DFT (r2SCAN) run on YNiAl2 (Cmmm), (100) surface, 6.2 Å film finished: surface energy = 1.58 J/m²
r2SCAN+SOC run on PdCuAl2 (Fm-3m), (110) surface, 12.7 Å film (remark: doubtful: it includes the strain energy of another functional's geometry) finished: surface energy = 1.23 J/m²
DFT (r2SCAN) run on CdPb4STe4 (R-3m), (11-20)-oriented surface, 6.6 Å film finished: surface energy = 0.39 J/m²
r2SCAN+rVV10 run on Ni3Ta (R-3m), (0001)-oriented surface, 6.4 Å film finished: surface energy = 2.76 J/m²
HSE12s run on Sn3NiPd2La3 (P-62m), (10-10)-oriented surface, 13.1 Å film (remark: doubtful: it includes the strain energy of another functional's geometry) finished: surface energy = 1.10 J/m²
MACE-MPA-0 (machine-learned potential) run on NbRhO4 (P2/c), (0 1 0)-oriented surface, 11.4 Å film finished: surface energy = 0.96 J/m²
vdW-DF-C09 run on RhTi2 (I4/mmm), (0 0 1)-oriented surface, 14.5 Å film (remark: doubtful: it includes the strain energy of another functional's geometry) finished: surface energy = 3.21 J/m²
SevenNet-0 (machine-learned potential) run on MgLiBN2 (I-4m2), (1 0 0)-oriented surface, 3.8 Å film finished: surface energy = 0.57 J/m²